Computed values

We ran DFT-HSE06 on the complex formed by a beryllium substitutional on silicon and a phosphorus substitutional on silicon (BeSi–PSi) in 4H-CSi (lowest-energy structure taken separately for each charge) (remark: not checked against measurements) and found that its ΔE$_{f}$ (q = -1, E$_{F}$ = E$_{VBM}$) at a hydrostatic volume change ΔV/V$_{0}$ = -1.5% is -84 meV, its ΔE$_{f}$ (q = -1, E$_{F}$ = E$_{VBM}$) at a hydrostatic volume change ΔV/V$_{0}$ = +1.5% is 77 meV, its formation energy at -2% (001) biaxial strain relative to the unstrained crystal, charge state -1, Fermi level at the valence band maximum is -308 meV, its formation energy at +2% (001) biaxial strain relative to the unstrained crystal, charge state -1, Fermi level at the valence band maximum is 75 meV, its ΔE$_{form}$ (-1% strain, uniaxial stress ∥ [100], q = -1, E$_{F}$ at VBM, most stable orientation) is -111 meV and its ΔE$_{form}$ (+1% strain, uniaxial stress ∥ [100], q = -1, E$_{F}$ at VBM, most stable orientation) is -4 meV.